Computed values

Ti2Pt3Cu4 (space group C2/m) was studied in DFT-r2SCAN, where its formation energy per atom equals -0.54 eV atom⁻¹.

RbNa5P2 (space group Immm) was studied in r2SCAN+rVV10, where its effective mass of holes in the a direction equals 0.46 mₑ, its hole effective mass along b equals 2.4 mₑ and its c-axis hole effective mass equals 25 mₑ.

Dy₂PrK₃O₆ (space group No. 12) was studied in DFT-r2SCAN, where its average volume per atom equals 16.7 Å3/atom.

Within r2SCAN+rVV10, BaSrAsBr (space group R3m) is found to have a mean Ba Bader volume of 29.8 Å^3, a mean Sr Bader volume of 21.3 Å^3, a mean As Bader volume of 46.2 Å^3 and a mean Br Bader volume of 43.7 Å^3.

Within DFT-r2SCAN, BaPdPtIn5 (space group Imm2) is found to have a DOS at EF with SOC of 0.28 per eV per atom.

Within DFT-r2SCAN, TlScSe₂O₈ (space group No. 12) is found to have a per-atom electron population of the occupied Tl(6s) states of 2.0, a centre of gravity of the occupied Tl 6s states with respect to the top of the valence band of -1.63 eV, a per-atom electron population of the occupied Tl(6p) states of 0.4, a centre of gravity of the occupied Tl 6p states with respect to the top of the valence band of -2.50 eV, a per-atom electron population of the occupied Sc(3d) states of 1.1 and a centre of gravity of the occupied Sc 3d states with respect to the top of the valence band of -3.32 eV.

CaSb₃ (space group No. 12) was studied in r2SCAN+rVV10, where its Ca 3d projected DOS at the Fermi level (states/eV per Ca atom) equals 0.068, its Sb 5s projected DOS at the Fermi level (states/eV per Sb atom) equals 0.020 and its Sb 5p projected DOS at the Fermi level (states/eV per Sb atom) equals 0.19.

Within DFT-r2SCAN, FePd2Cu5 (space group Pbam) is found to have an intraband plasma frequency of 5.00 eV, a square root of the mean-square Fermi velocity of 5.11 ×10⁵ m/s, a λ × ρ0 of 13.3 ×10⁻¹⁶ Ω m², a smallest principal plasma frequency of 4.76 eV, a maximum Drude plasma frequency of 5.22 eV and a product of resistivity and electron mean free path along the most favourable axis of 10.8 ×10⁻¹⁶ Ω m².